## potassium sodium vanadium oxide KNa<sub>2</sub>VO<sub>4</sub> [I-42m], point defect Hg<sub>Na</sub>, site fraction 1/8
CAM-B3LYP results
calculated gap between the highest occupied and lowest unoccupied levels: 3.947 eV
cell spin magnetic moment: 1 μ_B
highest spin magnetic moment among all atomic sites: 0.313 μ_B

## Sr2PtH6 [Cmce], neutral H interstitial, 36-atom cell
hybrid DFT (HSE06) results
calculated gap between the highest occupied and lowest unoccupied levels: 0.000 eV

## ordered InP<sub>0.75</sub>As<sub>0.25</sub> [Pm], point defect Si<sub>In</sub> (site 1 of 8), site fraction 1/16
hybrid DFT (HSE06) results
calculated gap between the highest occupied and lowest unoccupied levels: 0.000 eV

## ordered In<sub>0.75</sub>Al<sub>0.25</sub>As [Pm], neutral point defect V<sub>As</sub> (site 2 of 8), supercell of 32 atoms
DFT (LDA) results
calculated gap between the highest occupied and lowest unoccupied levels: 0.000 eV

## ordered Cd<sub>0.75</sub>Hg<sub>0.25</sub>Te [Pmm2], point defect Al<sub>Cd</sub> (site 2 of 2), site fraction 1/12
rev-vdW-DF2 results
calculated gap between the highest occupied and lowest unoccupied levels: 0.000 eV

## lead manganese iodide PbMn<sub>2</sub>I<sub>6</sub> [C2/m], neutral point defect V<sub>I</sub> (next to 1 Mn and 2 Pb), supercell of 36 atoms
RS-DDH results
calculated gap between the highest occupied and lowest unoccupied levels: 1.337 eV
cell spin magnetic moment: 39 μ_B
highest spin magnetic moment among all atomic sites: 4.692 μ_B

## Hg<sub>7</sub>STe<sub>6</sub> [I-4m2], neutral point defect V<sub>Hg</sub> (site 1 of 4), supercell of 28 atoms
hybrid DFT (HSE06) results
remark: doubtful: the moment doesn't fit the electron count, so bands are partly filled on this k-mesh
calculated gap between the highest occupied and lowest unoccupied levels: 0.000 eV
cell spin magnetic moment: 0.741 μ_B
highest spin magnetic moment among all atomic sites: 0.218 μ_B

## In<sub>7</sub>As<sub>5</sub>Sb<sub>2</sub> [I-4m2], neutral point defect V<sub>In</sub> (site 4 of 4), supercell of 28 atoms
DFT (r2SCAN) results
calculated gap between the highest occupied and lowest unoccupied levels: 0.000 eV